DFT results

Q: What does transition-state theory on r2SCAN+rVV10 give for the reaction CoCp(CO)2 → CoCp(CO)2* (between the inhibitors; CoCp(CO)2 = dicarbonyl(cyclopentadienyl)cobalt) at a full inhibitor layer of (dimethylamino)trimethylsilane (bound by SiMe3(NMe2) → SiC5H14N* + ½ H2; 1.9 per nm²) on bare Ru(0001) (1.57 nm² cell, gas at 10 Pa) (remark: not checked against measurements; from a constrained structure, not a true saddle; other bonds change too; the inhibitors move aside, over an unknown barrier; the top may be a constrained point on the way into the layer; with estimated vibrations)?
A: The lg(r_net / s⁻¹) per site, competing pathways excluded, T = 150 °C is -5.6, the lg(r_net / s⁻¹) per site, competing pathways excluded, T = 250 °C is -4.8 and the lg(r_net / s⁻¹) per site, competing pathways excluded, T = 350 °C is -4.2.

Task: estimate the transition-state theory on optB88-vdW//r2SCAN+rVV10 result for the reaction [C4H10N]* + HfCp(NMe2)3 → NMe2* + [C4H10N]Hf(C5H5)(NMe2)2 (HfCp(NMe2)3 = (cyclopentadienyl)tris(dimethylamido)hafnium) at a full inhibitor layer of butylamine (bound by BuNH2 → C4H10N* + ½ H2; 6.1 per nm²), less one molecule per cell, on clean W(110) (1.48 nm² periodic slab, gas held at 10 Pa) (remark: not checked against measurements; from a constrained structure, not a true saddle; the final products' energy is unknown; with estimated vibrations).
Answer: lg(r_net / s⁻¹) per site, competing pathways excluded, T = 150 °C -94.6, lg(r_net / s⁻¹) per site, competing pathways excluded, T = 250 °C -77.9 and lg(r_net / s⁻¹) per site, competing pathways excluded, T = 350 °C -66.5

Task: estimate the transition-state theory on r2SCAN+rVV10 result for the reaction Mo(CO)6 → Mo(CO)5* + CO at a full inhibitor layer of 1,2,4-triazole (bound by triazole + NH2* → C2H2N3* + NH3; 3.4 per nm²) on amorphous Si3N4 with surface densities of 4.3 NH2 and 4.3 NH per nm² (1.16 nm² periodic slab, gas held at 10 Pa) (remark: not checked against measurements; its edge-sharing tetrahedra may be unusually reactive; one patch of a glass that a learned potential made; the slab has a lower form; with estimated vibrations).
Answer: lg(r_net / s⁻¹) per site, competing pathways excluded, T = 150 °C -13.8, lg(r_net / s⁻¹) per site, competing pathways excluded, T = 250 °C -11.3 and lg(r_net / s⁻¹) per site, competing pathways excluded, T = 350 °C -9.5

Task: estimate the transition-state theory on ωB97M-V//r2SCAN+rVV10 result for the reaction O-H* + Hf(OiPr)4 → O-Hf(OiPr)3* + iPrOH (Hf(OiPr)4 = tetraisopropoxohafnium) on methylated amorphous SiO2 as a model for SiOCH, with 2.8 Si–CH3 nm⁻² and 1.4 OH nm⁻² (1.45 nm² periodic slab, gas held at 10 Pa) (remark: r2SCAN+rVV10 missed its lab check on sticking probabilities; one patch of a glass that a learned potential made; the slab may have a lower form).
Answer: lg(r_net / s⁻¹) per site, competing pathways excluded, T = 150 °C 4.1, lg(r_net / s⁻¹) per site, competing pathways excluded, T = 250 °C 4.1, lg(r_net / s⁻¹) per site, competing pathways excluded, T = 350 °C 4.0 and lg(r_net / s⁻¹) per site, competing pathways excluded, T = 450 °C 3.5

Q: What does transition-state theory on rev-vdW-DF2//r2SCAN+rVV10 give for the reaction O-H* + RuCp2 → O-Ru(C5H5)* + CpH (RuCp2 = bis(cyclopentadienyl)ruthenium) on TiN(111) with a full monolayer of O at the next-layer N lattice sites and 1/3 ML H bonded to O (0.93 nm² periodic slab, gas held at 10 Pa) (remark: this method missed its lab check on sticking probabilities; the path was followed in a higher electronic state)?
A: The lg(r_net / s⁻¹) per site, competing pathways excluded, T = 150 °C is -18.3, the lg(r_net / s⁻¹) per site, competing pathways excluded, T = 250 °C is -14.8, the lg(r_net / s⁻¹) per site, competing pathways excluded, T = 350 °C is -12.3 and the lg(r_net / s⁻¹) per site, competing pathways excluded, T = 450 °C is -10.5.

Task: estimate the transition-state theory on optB88-vdW//r2SCAN+rVV10 result for the reaction O-H* + MoO2Cl2 → O-MoO2Cl* + HCl at a full inhibitor layer of benzotriazole (bound by benzotriazole + OH* → C6H4N3* + H2O; 3.6 per nm²), less one molecule per cell, on amorphous Al2O3 surface with an OH density of 7.2 nm⁻² (1.11 nm² periodic slab, gas held at 10 Pa) (remark: not checked against measurements; one patch of a glass that a learned potential made; the slab has a lower form; with estimated vibrations).
Answer: lg(r_net / s⁻¹) per site, competing pathways excluded, T = 250 °C 2.4, lg(r_net / s⁻¹) per site, competing pathways excluded, T = 400 °C 1.6 and lg(r_net / s⁻¹) per site, competing pathways excluded, T = 550 °C 1.1

Q: What does transition-state theory on HSE06-D3(BJ)//r2SCAN+rVV10 give for the reaction Ru(dmbd)(CO)3 → Ru(dmbd)(CO)2* + CO (Ru(dmbd)(CO)3 = tricarbonyl(2,3-dimethylbutadiene)ruthenium) on amorphous TiO2 with 4.1 OH per nm² (1.46 nm² cell, gas at 10 Pa) (remark: r2SCAN+rVV10 missed its lab check on sticking probabilities; one patch of a glass that a learned potential made; with estimated vibrations)?
A: The lg(r_net / s⁻¹) per site, competing pathways excluded, T = 150 °C is -9.8, the lg(r_net / s⁻¹) per site, competing pathways excluded, T = 250 °C is -8.2, the lg(r_net / s⁻¹) per site, competing pathways excluded, T = 350 °C is -7.0 and the lg(r_net / s⁻¹) per site, competing pathways excluded, T = 450 °C is -6.2.

Q: What does transition-state theory on r2SCAN+rVV10 give for the reaction MoCl5 → MoCl4* + Cl* at a full inhibitor layer of pyridine (bound by pyridine → C5H4N* + ½ H2; 4.6 per nm²) on clean Mo(110) (1.54 nm² periodic slab, gas held at 10 Pa) (remark: not checked against measurements; each molecule is taken to wait as the bound ion; other bonds change too; the adsorbed precursor is ionized, so this holds only at about one per cell; the product can fall back, so it assumes a further step that takes 1 s; with estimated vibrations)?
A: The lg(r_net / s⁻¹) per site, competing pathways excluded, T = 250 °C is -3.0, the lg(r_net / s⁻¹) per site, competing pathways excluded, T = 400 °C is -2.6 and the lg(r_net / s⁻¹) per site, competing pathways excluded, T = 550 °C is -2.4.

Task: estimate the transition-state theory on r2SCAN+rVV10 result for the reaction [C2H5S]* + HfCl4 → Cl* + [C2H5S]HfCl3 at a full inhibitor layer of ethanethiol (bound by EtSH + OH* → C2H5S* + H2O; 3.3 per nm²) on amorphous HfO2 surface with an OH density of 6.7 nm⁻² (1.19 nm² periodic slab, gas held at 10 Pa) (remark: not checked against measurements; from a constrained structure, not a true saddle; in the adsorbed product the ligand only bridges to the surface; one patch of a glass that a learned potential made; the constraint may raise the top; the products lie above the transition state; with estimated vibrations).
Answer: lg(r_net / s⁻¹) per site, competing pathways excluded, T = 150 °C 1.8, lg(r_net / s⁻¹) per site, competing pathways excluded, T = 250 °C 3.6 and lg(r_net / s⁻¹) per site, competing pathways excluded, T = 350 °C 3.1

Task: estimate the transition-state theory on rev-vdW-DF2//r2SCAN+rVV10 result for the reaction SiMe2(tBu)(NMe2) → SiMe2(tBu)* + NMe2* (SiMe2(tBu)(NMe2) = (tert-butyl)(dimethylamino)dimethylsilane) on clean Cu(111) (0.88 nm² periodic slab, gas held at 10 Pa) (remark: this method missed its lab check on sticking probabilities; the product can fall back, so it assumes a further step that takes 1 s; with estimated vibrations).
Answer: lg(r_net / s⁻¹) per site, competing pathways excluded, T = 150 °C -18.2, lg(r_net / s⁻¹) per site, competing pathways excluded, T = 250 °C -15.1, lg(r_net / s⁻¹) per site, competing pathways excluded, T = 350 °C -14.2 and lg(r_net / s⁻¹) per site, competing pathways excluded, T = 450 °C -14.2

Task: estimate the transition-state theory on optB88-vdW//r2SCAN+rVV10 result for the reaction [C4H9S]* + Hf(NMe2)4 → NMe2* + [C4H9S]Hf(NMe2)3 (Hf(NMe2)4 = tetrakis(dimethylamido)hafnium) at a full inhibitor layer of butanethiol (bound by BuSH + OH* → C4H9S* + H2O; 5.2 per nm²), less one molecule per cell, on amorphous InGaZnO4 with 6.9 OH per nm² (1.16 nm² cell, gas at 10 Pa) (remark: not checked against measurements; from a constrained structure, not a true saddle; one patch of a glass that a learned potential made; the slab has a lower form; with estimated vibrations).
Answer: lg(r_net / s⁻¹) per site, competing pathways excluded, T = 150 °C -15.1, lg(r_net / s⁻¹) per site, competing pathways excluded, T = 250 °C -13.2 and lg(r_net / s⁻¹) per site, competing pathways excluded, T = 350 °C -11.9

Task: estimate the transition-state theory on optB88-vdW//r2SCAN+rVV10 result for the reaction Ru(tmm)(CO)3 → C7H5O3Ru* + H* (by C-H scission; Ru(tmm)(CO)3 = tricarbonyl(trimethylenemethane)ruthenium) at a full inhibitor layer of acetic acid (bound by AcOH → C2H3O2* + ½ H2; 6.8 per nm²), less one molecule per cell, on clean Co(0001) (1.47 nm² periodic slab, gas held at 10 Pa) (remark: not checked against measurements; an unconfirmed saddle; assumes that the H is carried off; the inhibitors move aside, over an unknown barrier; the top may be a constrained point on the way into the layer; with estimated vibrations).
Answer: lg(r_net / s⁻¹) per site, competing pathways excluded, T = 150 °C -11.0, lg(r_net / s⁻¹) per site, competing pathways excluded, T = 250 °C -9.2 and lg(r_net / s⁻¹) per site, competing pathways excluded, T = 350 °C -7.9